{"compound": "HfTi2GeC4", "space_group": "P3m1", "method": "DFT-r2SCAN", "volume per atom [Å3/atom]": 13.5}
{"compound": "Al2Pd3Zn", "space_group": "P4/mmm", "system": "on the lattice of Mg2Pd3Zn", "method": "MACE-MPA-0 (machine-learned potential)", "remark": "doubtful: it relaxed to a cell whose proportions differ from the given one's by over 8%", "lowest optical phonon frequency at Γ (imaginary shown as negative) [1/cm]": 62.59}
{"compound": "Cs2AgI", "space_group": "R3m", "method": "DFT-r2SCAN", "average electron effective mass [m0]": 0.39}
{"compound": "Cs₂HgP₂Rb₂", "space_group": "R-3m", "method": "BLYP", "average electron effective mass [m0]": 0.27}